Computed values

NaYP2O7 [P21], substitutional Si on the P site (site 1 of 2), 1/8 substitution by hybrid DFT (HSE06) → lattice parameter a 7.165 Å, unit-cell edge length b 5.316 Å, c lattice constant 8.784 Å, average distance from the impurity site to the 4 nearest atoms 1.617 Å, relative change in mean atomic volume 0.227 %
AuCuTeSe<sub>3</sub> [P2<sub>1</sub>/m], substitutional Po impurity at the Te site (Po<sub>Te</sub>), 1 in 8 by DFT (r2SCAN) → lattice parameter a 4.752 Å, unit-cell edge length b 7.525 Å, c lattice constant 8.303 Å, average distance from the impurity site to the 3 nearest atoms 2.743 Å, relative change in mean atomic volume 0.331 %
NiWO4 [P2/c], Cu substituting for Ni, 1 in 4 by DFT (PBEsol) → lattice parameter a 4.542 Å, unit-cell edge length b 5.625 Å, c lattice constant 4.913 Å, average distance from the impurity site to the 6 nearest atoms 2.058 Å, relative change in mean atomic volume 0.331 %
Cd3ZnSSe3 [P3m1] by DFT (r2SCAN) → lattice parameter a 8.383 Å, c lattice constant 13.90 Å
Heusler TiRu<sub>2</sub>Si by DFT (r2SCAN) → lattice parameter a 5.960 Å, density 8.725 g cm⁻³, mean distance to the closest neighbouring atom 2.581 Å, mean separation ⟨d⟩ between ruthenium and its 8 closest neighbors 2.581 Å [lab value: a = 5.96 Å (L2_1, powder, XRD Rietveld refinement)]
RaS<sub>2</sub> [C2/c] by DFT (PBEsol) → lattice parameter a 9.276 Å, unit-cell edge length b 4.809 Å, c lattice constant 9.303 Å, density 5.269 g cm⁻³, mean distance to the closest neighbouring atom 2.481 Å, interaxial angle β in the conventional cell 118.2 deg
Ga<sub>3</sub>PAs<sub>2</sub> [P3m1] by DFT (r2SCAN) → lattice parameter a 3.956 Å, c lattice constant 19.37 Å
cubic ReO<sub>3</sub>, substitutional Se impurity at the O site (Se<sub>O</sub>), 1 in 24 by DFT (r2SCAN) → lattice parameter a 3.739 Å, average distance from the impurity site to the 2 nearest atoms 2.379 Å, relative change in mean atomic volume -0.648 %